Simulation summary

| Crystal | Space group | System | Theory | Remark | Density of states within about 0.2 eV of the Fermi level [states/eV per atom] |
|---|---|---|---|---|---|
| V<sub>3</sub>CrMn | No. 63 | (001)-oriented surface, 6.1 Å film | r2SCAN-L | - | 1.171 |
| YNiAl<sub>3</sub> | No. 62 | (010)-oriented surface, 8.0 Å film | PBEsol | - | 0.587 |
| Hf<sub>6</sub>AlAs<sub>2</sub> | No. 189 | (10-10)-oriented surface, 12.5 Å film | r2SCAN+SOC | - | 0.798 |
| Rh<sub>4</sub>Al | No. 87 | (110)-oriented surface, 4.2 Å film | EV93 | - | 1.552 |
| SrMg<sub>6</sub>La<sub>5</sub> | - | (001) film, about 8 Å thick ({110} on the underlying cubic axes) | HSE06 | doubtful | 1.066 |
| Y3Ge2 | P4/mbm | - | r2SCAN | - | 0.809 |
| Au<sub>2</sub>Ag<sub>3</sub> | - | (0001) film, about 12 Å thick ({111} on the underlying cubic axes), with Cu for the outermost Ag | HSE06 | - | 0.254 |
| CrB-type HfAl | - | (110)-oriented surface, 12.3 Å film | vdW-DF-cx | - | 0.926 |